Computed values

HLE17 run on La2Au4Al3Si (P-4m2), Pt substituting for Au (site 1 of 3), 1 in 16 finished: electronic density of states near the Fermi level (within about 0.4 eV) = 0.972 states/eV per atom
HSE06 run on BaMnNiP2 (I-4m2) finished: electronic density of states near the Fermi level (within about 0.4 eV) = 0.307 states/eV per atom
rVV10 run on NbW3Se5Te3 (Cm) (remark: doubtful: it relaxed to a cell whose proportions differ from the given one's by over 8%) finished: electronic density of states near the Fermi level (within about 0.4 eV) = 0.475 states/eV per atom
SCAN+rVV10 run on Pd2AgSn (P4/mmm) finished: electronic density of states near the Fermi level (within about 0.4 eV) = 0.442 states/eV per atom
r2SCAN run on rutile tungsten dioxide, S-for-O substitution, 25% S finished: electronic density of states near the Fermi level (within about 0.4 eV) = 0.314 states/eV per atom
EV93 run on CoMg (Fd-3m), neutral Co vacancy (site 2 of 2), 24-atom cell finished: electronic density of states near the Fermi level (within about 0.4 eV) = 0.875 states/eV per atom, spin polarisation in the vicinity of the Fermi level = -49.87 %, total spin moment per cell = 15.54 μB, largest atomic spin magnetic moment = 1.685 μB
HSE06 run on Pt2SnBi (P-6m2), neutral Bi-on-Pt antisite, 32-atom cell finished: electronic density of states near the Fermi level (within about 0.4 eV) = 0.357 states/eV per atom
MS-B86bl run on AlSn2Zr5 (C2/c) finished: electronic density of states near the Fermi level (within about 0.4 eV) = 0.942 states/eV per atom
rev-vdW-DF2 run on As2PtRb4 (R-3m) finished: electronic density of states near the Fermi level (within about 0.4 eV) = 0.673 states/eV per atom
LDA run on Cu3Au-type Ir3V finished: electronic density of states near the Fermi level (within about 0.4 eV) = 0.692 states/eV per atom
r2SCAN+SOC run on Au2Pd8Te (C2/m) finished: electronic density of states near the Fermi level (within about 0.4 eV) = 0.789 states/eV per atom
HSE06 run on HfTiV8Si6 (C2), neutral V vacancy, 32-atom cell finished: electronic density of states near the Fermi level (within about 0.4 eV) = 0.510 states/eV per atom